First-principles data

rhombohedral SrBiSbSnO₆ in R3
functional: PBEsol
remark: doubtful
ε(0): 37.2

Ag2ScF5 in Immm, at 1.5 GPa
functional: r2SCAN
remark: without LO-TO splitting
highest-frequency Γ mode without LO–TO splitting: 533 cm-1

Na2PtI6 in R-3, +3% uniaxial strain along [11-20], other dimensions held
functional: PET-OMat-S+D3(BJ) (machine-learned potential)
remark: without LO-TO splitting
highest-frequency Γ mode without LO–TO splitting: 172 cm-1

tetragonal LaRhSi₃ in I4mm
functional: r²SCAN-L
computed electronic band gap: 0.00 eV
measured: band gap = 0 eV (tI10 (BaNiSn3 type), a metal, no gap)

rhombohedral AlGaSnI₆ in R3, uniaxial [11̄00] strain of +1%
functional: r²SCAN+D3(BJ)
remark: without LO-TO splitting
highest-frequency Γ mode without LO–TO splitting: 375 cm-1

orthorhombic Tl₂O₂ClI in Pmm2, +3.6% (001) biaxial strain
functional: r²SCAN+D3(BJ)
d_max from O to its first coordination shell: 2.397 Å
strain along the (001) plane normal: -3.839 %

trigonal Cd₅HgS₄Se₂ in P3m1
functional: r2SCAN
remark: doubtful
lattice thermal conductivity parallel to c (300 K): 1.955 W m⁻¹ K⁻¹

tetragonal CoRu₃Ni₄ in P4/mmm
functional: r2SCAN
remark: doubtful: the cell isn't fully relaxed
net magnetic moment μ: 0.51 μB/atom